Computed values

Formula; Symmetry; Method; Result
AsCSe2Y4; P2/m; r2SCAN; "number of 4d electrons per yttrium atom in filled states 1.9; number of 2p electrons per carbon atom in filled states 3.4; band center ε_2p − EF of occupied C states -2.06 eV; number of 4s electrons per arsenic atom in filled states 1.4; band center ε_4s − EF of occupied As states -11.33 eV; number of 4p electrons per arsenic atom in filled states 3.9"
Au6Pd12Zr; R-3; r2SCAN; "number of 4d electrons per zirconium atom in filled states 2.6; band center ε_4d − EF of occupied Zr states -3.12 eV; number of 4d electrons per palladium atom in filled states 9.4; band center ε_4d − EF of occupied Pd states -2.33 eV; number of 5d electrons per gold atom in filled states 9.7; band center ε_5d − EF of occupied Au states -4.07 eV"
In2GeS4; C2/m; r2SCAN; "number of 3p electrons per sulfur atom in filled states 4.6; DOS-weighted average of E − E_VBM over occupied S 3p states -2.99 eV"
Cu3Hf2Rh; P4mm; r2SCAN; "number of 5d electrons per hafnium atom in filled states 3.2; band center ε_5d − EF of occupied Hf states -2.89 eV; number of 4d electrons per rhodium atom in filled states 8.4; band center ε_4d − EF of occupied Rh states -2.86 eV; number of 3d electrons per copper atom in filled states 9.6; band center ε_3d − EF of occupied Cu states -3.66 eV"